Computed values

## anatase TiO₂, interstitial W atom
HSE06 results
remark: a lower state may be missing; spin-orbit coupling matters here, and is left out; less sure for a partly filled d or f shell; an unsure finite-size correction; the host's gap is unsure; this method missed its lab check
trap level Et − Ev (+6/+4): 2.84 eV
trap depth Ec − Et (+6/+4): 0.85 eV

## gas-phase reaction Se(CF3)2 → Se(CF3) + CF3
PBE0-D3(BJ) results
bond-breaking enthalpy at 298 K: 251.8 kJ/mol
entropy of reaction at 298 K and 1 bar: 183 J/(mol K)